Computed values

fluorite F2Pb, under an applied pressure of 2.5 GPa
functional: PBEsol+SOC
electron effective mass m*: 0.73 m0

tetragonal LuO4Ta (P-4m2, No. 115)
functional: MS2
remark: doubtful
electron effective mass m*: 0.69 m0

monoclinic As4Si2Sr3 (C2/c, No. 15)
functional: DFT-r2SCAN
electron effective mass m*: 0.42 m0

monoclinic Al3Ga3In2N8 (Pm, No. 6)
functional: DFT (LDA)
electron effective mass m*: 0.19 m0

rhombohedral BiNa2O6Sb (R3, No. 146), +1% isotropic strain within the (0001) plane
functional: DFT-r2SCAN
electron effective mass m*: 0.44 m0

orthorhombic HNaS (Pbcm, No. 57)
functional: RPBE
electron effective mass m*: 0.36 m0

tetragonal GeHfO4 (I4_1/a, No. 88), +6.75% [100]/[001] shear strain
functional: optB88-vdW
remark: doubtful
electron effective mass m*: 0.74 m0

rhombohedral AlCdInO4 (R3m, No. 160), +0.8% isotropic strain within the (11-20) plane
functional: DFT-PBEsol
electron effective mass m*: 0.21 m0

trigonal BiGaO4 (P3_121, No. 152)
functional: DFT-r2SCAN
electron effective mass m*: 0.42 m0

monoclinic NbS5Ta (Cm, No. 8)
functional: DFT-PBE
electron effective mass m*: 0.64 m0

monoclinic AlCu4In3O8 (P2/m, No. 10), -0.5% strain applied along the [001] axis
functional: DFT-r2SCAN
electron effective mass m*: 0.52 m0

hexagonal AgCs3O (P6_3/mmc, No. 194)
functional: mBJ
electron effective mass m*: 0.62 m0

monoclinic Mo3S3Te5W (Pm, No. 6), under an applied pressure of 2 GPa
functional: DFT (LDA)
electron effective mass m*: 0.55 m0

CdAlGaS4 (I-4)
functional: rev-vdW-DF2
electron effective mass m*: 0.23 m0

monoclinic Al3InO8Zn2 (Cm, No. 8), +2% strain applied along the [100] axis
functional: PW91
electron effective mass m*: 0.28 m0

monoclinic CdMnTe2 (Cm, No. 8), +0.75% isotropic strain within the (001) plane
functional: DFT-PBE
electron effective mass m*: 0.14 m0